First-principles data

## La3IrSn (#62)
DFT-r2SCAN results
calculated band gap with spin-orbit coupling: 0.00 eV

## VMn2Pd9 (P4/mmm)
DFT-r2SCAN results
mean Bader charge (V): 1.30 e
mean Bader charge (Mn): 0.96 e
mean Bader charge (Pd): -0.36 e

## SrSnF6 (#166)
DFT-r2SCAN results
volume: 13.7 Å³ per atom

## CaIn2Se4 (#63)
r2SCAN+rVV10 results
electron density of states mass: 0.55 m_e
effective density of conduction states at 300 K: 1e+19 per cm³
distance to the next conduction band: 1.75 eV
hole mass: 1.0 m_e
hole density of states mass: 1.9 m_e
effective density of valence states at 300 K: 6.6e+19 per cm³